Calculated properties

| Crystal | Space group | Case | Theory | Mean NN distance [Å] | Film thickness measured between the outermost atomic centers [Å] | Minimum atomic pair distance r_min [Å] |
|---|---|---|---|---|---|---|
| La-Ni-In compound LaNi₂In | P6₃/mmc | (101̄0) surface, 11.5 Å slab | r²SCAN | 2.576 | 9.433 | 2.399 |
| AuCu4 | I4/m | (110) surface, 12.4 Å film | r²SCAN | 2.511 | 11.26 | 2.454 |
| Sr2CuO2Br | R-3m | (11-20) surface, 6.0 Å film | HSE | 2.187 | 4.457 | 1.798 |
| Bi3AsSe3 | P21/m | (010) surface, 6.3 Å film | r²SCAN | 2.728 | 4.095 | 2.515 |